crystal; system; theory; remark; Cl-Sc distance at the transition state (a bond that the reaction forms) [Å]; Ti-F distance at the transition state (a bond that the reaction forms) [Å]; Ti-Cl distance at the transition state (a bond that the reaction breaks) [Å]; F-Sc distance at the transition state (a bond that the reaction breaks) [Å]; lower bound on the transition state's imaginary frequency [cm-1]
five-coordinate site of ScF3(100); "ligand transfer F* + TiCl4 → Cl* + TiFCl3, which hands Cl to a top Sc atom (originally bonded to 5 F; already with 1 Cl in place of as many F), surface area of 1.62 nm² per cell"; r2SCAN+rVV10; "other bonds change too; the saddle covers only part of the step"; 2.93; 2.02; 2.27; 1.98; 53